Formula, Symmetry, Theory, SOC-induced valence-band spin splitting [meV], Valence-band spin-splitting coefficient α [eV Å], Spin splitting Δ_CB [meV], Spin-splitting parameter α of the conduction band [eV Å]
Ca3SiN3F, #15, r²SCAN + spin-orbit coupling, 0.00, 0.00, 0.00, 0.00
lead metagermanate, #148, r²SCAN + spin-orbit coupling, 0.00, 0.00, 0.00, 0.00